Calculated properties

According to GLLB-SC, defect chalcopyrite ZnGa$_2$S$_4$ (-1% uniaxial deformation along [100]) has a hole effective mass (harmonic mean over directions) of 0.668 m0. According to PBEsol, TaNbSe5 (I4mm) (at 6 GPa) has a density of electronic states g(E) within roughly 0.2 eV on either side of the Fermi level of 0.691 states/eV per atom. According to HSE06@PBE, SnGe$_3$Si$_2$N$_8$ (Pm) (+1.5% uniaxial deformation along [100]) has a theoretical minimum direct band gap of 3.314 eV. At the r2SCAN level, SrFe$_2$HfO$_6$ (R3) (+1% equibiaxial strain in (0001)) shows a maximum atom-resolved spin moment of 3.981 μ_B, a strain-induced change in total energy of 2.371 meV/atom and a ⟨σ$_∥$⟩ (tension positive) of 3.419 GPa. According to HSE03, PbAl$_2$TiO$_6$ (I-42m) has a theoretical band gap of 1.74 eV. According to AM05, trigonal kalsilite (KAlSiO$_4$) (-1% equibiaxial strain in (0001)) has a hole effective mass (harmonic mean over directions) of 1.915 m0, a strain-induced change in total energy of 1.051 meV/atom and a ⟨σ$_∥$⟩ (tension positive) of -1.203 GPa. According to SevenNet-l3i5 (machine-learned potential), Na$_3$TaNb$_2$O$_9$ (P-3m1) (+3% equibiaxial strain in (0001)) has a volume of 13.2 Å3/atom. According to PBE+U, ScMnWO6 (C2/c) has a volume of 11.8 Å3/atom.